DFT results

At the HSE06 level, As on the N site paired with B on the Ga site in gallium nitride (charge +1, spin 1/2, about Cs symmetry, nucleus: Ga with 4 N at 1.93 to 2.01 Å, 4.77 Å from the atom with the most spin, mean of 2 alike) shows a quadrupole coupling eQVzz/h of ⁶⁹Ga of 18.4 MHz, a field-gradient asymmetry η of 0.15, a net spin on the atom (in its Voronoi cell) of 0.010 electrons, a net s spin on the atom (in its PAW sphere) of 0.001 electrons, a net p spin on the atom (in its PAW sphere) of 0.009 electrons and a net d spin on the atom (in its PAW sphere) of 0.004 electrons.